Calculated properties

| Formula | Case | Theory | q_Hirshfeld(Ru) [e] | Hirshfeld charge on the vinyltrimethylsilane ligand [e] | Lowest carbonyl ligand Hirshfeld charge q(CO) [e] | Highest Hirshfeld charge on any carbonyl ligand [e] |
|---|---|---|---|---|---|---|
| gaseous Ru(vtms)(CO)3 | name: tricarbonyl(vinyltrimethylsilane)ruthenium | ωB97X-D3(BJ) | 0.29 | -0.15 | -0.06 | -0.02 |